First-principles data

Within DD-r2SCAN, the In_Hf defect in monoclinic HfO2 [P21/c, #14] (overall spin moment 1 μB when the defect charge is 0, 0 μB when it is -1) (remark: the same atoms are lower as another defect) is found to have a mass-weighted displacement ΔQ between the charge states (0/-1) of 3.29 amu^½ Å and a largest displacement of an atom between the charge states (0/-1) of 0.20 Å.
the reaction C2H5* → C2H4* + H* on Al/Sc-terminated Al3Sc(111) was studied in harmonic transition-state theory on optB88-vdW//rev-vdW-DF2 (remark: the same calculation in rev-vdW-DF2 missed its lab check on barriers), where its log10 of the forward rate constant in s⁻¹ (200 °C) equals 6.5, its log10 of the forward rate constant in s⁻¹ (300 °C) equals 7.8, its log10 of the forward rate constant in s⁻¹ (400 °C) equals 8.7 and its log10 of the backward rate constant in s⁻¹ (300 °C, per site at unit coverages) equals 6.8.
Within PBEsol ΔSCF on HSE06 geometries, a Ga atom (bonded to 4 N at 1.92 to 1.99 Å; 1.3 Å into the GaN from the interface at the N face (000-1) of GaN) in a stack of SiO2/GaN (polar faces) (remark: atoms' shifts narrowly missed their lab check; one small model of the interface) is found to have a core-level Ga 2p binding-energy shift (relative to the mean line inside the GaN) of 0.19 eV, an initial-state part of the Ga 2p shift (relative to the mean line inside the GaN) of 0.05 eV and a final-state (screening) part of the Ga 2p shift (relative to the mean line inside the GaN) of 0.14 eV.
Within B2GP-PLYP-D3(BJ)//ωB97X-D3(BJ), the GeCl(OH)2 + OH dissociation channel of the isolated GeCl(OH)3 molecule (remark: not checked against measurements) is found to have a bond dissociation energy at 0 K of 4.35 eV.
tetragonal (P42/nmc) Hf0.5Zr0.5O2 with Sc on 6.25% of the cation sites and compensating vacancies on 1.56% of the O sites (clamped to the polar phase's (001) plane at -2% biaxial strain, in its own lowest orientation, one quasi-random Hf15Zr15Sc2O63 cell) was studied in r2SCAN+rVV10, where its mean Bader charge of Sc equals 2.12 e, its mean Bader charge of Hf equals 2.73 e, its mean Bader charge of Zr equals 2.70 e and its mean Bader charge of O equals -1.36 e.
Within PBEsol ΔSCF on HSE06 geometries, an O atom (bonded to 2 Si at 1.63 to 1.64 Å with an angle of 139°; 2.6 Å from the defect's centre; 1.4 Å into the amorphous Si4O5N2 from the interface) at an O vacancy (charge 0; 1.3 Å into the amorphous Si4O5N2 from the interface) in a stack of Si4O5N2-covered Si(001) (remark: atoms' shifts narrowly missed their lab check; one small model of the interface) is found to have a core-level O 1s binding-energy shift (relative to the mean line inside the amorphous Si4O5N2 without the defect) of -0.98 eV, an initial-state part of the O 1s shift (relative to the mean line inside the amorphous Si4O5N2 without the defect) of -0.41 eV and a final-state (screening) part of the O 1s shift (relative to the mean line inside the amorphous Si4O5N2 without the defect) of -0.57 eV.
12.5% Ge-substituted polar orthorhombic ZrO2 (Pca21) with layer-by-layer dopant filling of adjacent cation planes normal to a (Zr28Ge4O64 cell relaxed to zero stress, spatially uniform P reversal passing through the tetragonal configuration) was studied in DFT (PBEsol) (remark: the same calculation in r2SCAN+rVV10 missed its lab check; real films switch at far lower fields), where its intrinsic coercive field from the path's steepest slope (forward) equals 18.5 MV/cm and its intrinsic coercive field from the path's steepest slope (backward) equals 15.0 MV/cm.
Hf0.5Zr0.5O2 (Pca2₁) ((101) film, +1% biaxial strain, one Hf16Zr16O64 SQS) was studied in r2SCAN meta-GGA (remark: not checked against measurements), where its lattice constant a equals 5.270 Å, its lattice constant b equals 5.101 Å and its lattice constant c equals 5.081 Å.